formula; system; theory; remark; E_f (q = 0) [eV]; E_f (q = -1) [eV]; E_f (q = -2) [eV]
an interstitial O2 molecule in amorphous InGaZnO4; mean over sites beside voids, Fermi level at the conduction band minimum, against O2 gas; DD-PBE0; "a learned potential made the glass; not checked against measurements, and a related check on crystals missed; without dispersion"; 1.01; -0.22; -1.03